Calculated properties

PBEsol+D3(BJ) run on Al3InN4 (Pm-3m), at 6 GPa (remark: doubtful) finished: reciprocal of the direction-averaged inverse hole effective mass = 0.389 mₑ
GFN1-xTB (tight binding) run on ordered Sn0.2Si0.8C (P3m1) finished: reciprocal of the direction-averaged inverse hole effective mass = 1.204 mₑ, G_VRH = 121.8 GPa, isotropic Young's modulus in the Voigt–Reuss–Hill (VRH) scheme = 303.7 GPa, elastic stiffness constant C11 = 400.4 GPa, elastic stiffness constant C12 = 125.6 GPa